Calculated properties

- Al3PAs2 (Cc, No. 9): GFN1-xTB (tight binding) volume 21.5 Å³/atom
- ordered Sn0.5Ge0.125Si0.375 (Pmm2, No. 25): DFT (LDA) volume 26.9 Å³/atom